First-principles data

Y3Cu11 (Immm), (100) slab; r²SCAN (remark: on (100), next to Cu and Y); r2SCAN dissociative adsorption energy of CH4 (adjacent fragments) -0.34 eV
CaPtZn2 (Pnma), (011) slab; r²SCAN (remark: on (011), C next to Ca and Zn, H to Pt); r2SCAN dissociative adsorption energy of CH4 (adjacent fragments) -0.06 eV
Sc5Ge3 (P6_3/mcm), (10-10) slab; r²SCAN (remark: on the Sc side of (10−10), nearest to Sc); r2SCAN dissociative adsorption energy of CH4 (adjacent fragments) -1.70 eV
Ta3Ni7 (P-1), (001) slab; r²SCAN (remark: on the TaNi side of (001), next to Ni and Ta); r2SCAN dissociative adsorption energy of CH4 (adjacent fragments) -1.20 eV
Cs6K3AlSb4 (P6_3/mmc), (10-12) slab; r²SCAN (remark: on (10−12), C next to Cs, H to Sb); r2SCAN dissociative adsorption energy of CH4 (adjacent fragments) 0.76 eV
zinc-blende magnesium telluride, (110) slab; r²SCAN (remark: on (110), nearest to Mg and Te); r2SCAN dissociative adsorption energy of CH4 (adjacent fragments) 2.07 eV
MgNi3Rh3P4 (P-6m2), (0001) slab; r²SCAN (remark: on the MgRh3P side of (0001), C next to Mg and Rh, H to Rh); r2SCAN dissociative adsorption energy of CH4 (adjacent fragments) -0.04 eV
LiYbSb (Pnma), (210) slab; r²SCAN (remark: on (210), C next to Li and Yb, H to Sb); r2SCAN dissociative adsorption energy of CH4 (adjacent fragments) 0.86 eV
DyReB4 (Pbam), (211) slab; r²SCAN (remark: on (211), nearest to B and Re); r2SCAN dissociative adsorption energy of CH4 (adjacent fragments) -0.43 eV
Ba4RuO6 (R-3c), (11-20) slab; r²SCAN (remark: on (11−20), C next to Ba, H to O); r2SCAN dissociative adsorption energy of CH4 (adjacent fragments) 0.64 eV
Sc2MgSi2 (P4/mbm), (201) surface; r²SCAN (remark: on (201), C next to Mg and Sc, H to Sc and Si); r2SCAN dissociative adsorption energy of CH4 (adjacent fragments) -0.02 eV
chalcopyrite AgGaSe2 (I-42d), (110) surface; r²SCAN (remark: on (110), C next to Ga, H to Se); r2SCAN dissociative adsorption energy of CH4 (adjacent fragments) 0.53 eV
LiRhGa2 (Fm-3m), (111) slab; r²SCAN (remark: on (111), C next to Ga, H to Rh); r2SCAN dissociative adsorption energy of CH4 (adjacent fragments) 0.38 eV
SmPd3S4 (Pm-3n), (211) surface; r²SCAN (remark: on (211), nearest to Pd); r2SCAN dissociative adsorption energy of CH4 (adjacent fragments) 0.64 eV
Cd5Te4S (R3m), (11-20) slab; r²SCAN (remark: on (11−20), C next to Cd, H to S); r2SCAN dissociative adsorption energy of CH4 (adjacent fragments) 1.48 eV
Li3BaGe2 (C2/m), (100) slab; r²SCAN (remark: on (100), C next to Ba and Li, H to Ba and Ge); r2SCAN dissociative adsorption energy of CH4 (adjacent fragments) 0.04 eV
B2 YIr (Pm-3m), (110) surface; r²SCAN (remark: on (110), next to Ir and Y); r2SCAN dissociative adsorption energy of CH4 (adjacent fragments) -0.51 eV
SrCu4Al2 (I4/mcm), (310) slab; r²SCAN (remark: on (310), next to Al and Sr); r2SCAN dissociative adsorption energy of CH4 (adjacent fragments) -0.36 eV
Sc2RuAl3 (P63/mmc), (10-10) surface; r²SCAN (remark: on (10−10), next to Al and Sc); r2SCAN dissociative adsorption energy of CH4 (adjacent fragments) -0.74 eV
ScTiGe (I4/mmm), (001) slab; r²SCAN (remark: on (001), next to Sc); r2SCAN dissociative adsorption energy of CH4 (adjacent fragments) 0.59 eV
SrZnIn3 (I4mm), (112) slab; r²SCAN (remark: on the Zn side of (112), C next to Sr and Zn, H to In, Sr and Zn); r2SCAN dissociative adsorption energy of CH4 (adjacent fragments) 0.61 eV
zinc-blende CdTe (F-43m), (110) surface; r²SCAN (remark: on (110), C next to Cd, H to Te); r2SCAN dissociative adsorption energy of CH4 (adjacent fragments) 1.90 eV
C54 TiSi2 (Fddd), (111) surface; r²SCAN (remark: on (111), C next to Si, H to Si and Ti); r2SCAN dissociative adsorption energy of CH4 (adjacent fragments) 0.21 eV
BaIr2Si2 (P21/c), (110) surface; r²SCAN (remark: on (110), C next to Ba and Ir, H to Ir); r2SCAN dissociative adsorption energy of CH4 (adjacent fragments) -0.16 eV
Sc2Mg2Co (I4/mmm), (001) slab; r²SCAN (remark: on (001), C next to Mg, H to Sc); r2SCAN dissociative adsorption energy of CH4 (adjacent fragments) 0.40 eV
YbCuAl2 (R-3m), (0001) slab; r²SCAN (remark: on the YbCu2 side of (0001), next to Cu and Yb); r2SCAN dissociative adsorption energy of CH4 (adjacent fragments) -0.12 eV
Y2Cu3 (Cmce), (010) slab; r²SCAN (remark: on (010), C next to Y, H to Cu and Y); r2SCAN dissociative adsorption energy of CH4 (adjacent fragments) -0.88 eV
Sc36Co13In5 (C2/m), (010) surface; r²SCAN (remark: on (010), C next to Sc, H to Co and Sc); r2SCAN dissociative adsorption energy of CH4 (adjacent fragments) -1.23 eV
chalcopyrite MgSiAs2 (I-42d), (102) surface; r²SCAN (remark: on (102), C next to Si, H to As); r2SCAN dissociative adsorption energy of CH4 (adjacent fragments) -0.46 eV
Cu2Sb-type manganese aluminum germanide (P4/nmm), (001) slab; r²SCAN (remark: on (001), C next to Al, H to Ge); r2SCAN dissociative adsorption energy of CH4 (adjacent fragments) 0.21 eV
YCuAl2 (R-3m), (01-12) surface; r²SCAN (remark: on (01−12), nearest to Al and Y); r2SCAN dissociative adsorption energy of CH4 (adjacent fragments) 0.36 eV
Zr2CoCuSn2 (I-42d), (110) slab; r²SCAN (remark: on (110), next to Co and Zr); r2SCAN dissociative adsorption energy of CH4 (adjacent fragments) -0.49 eV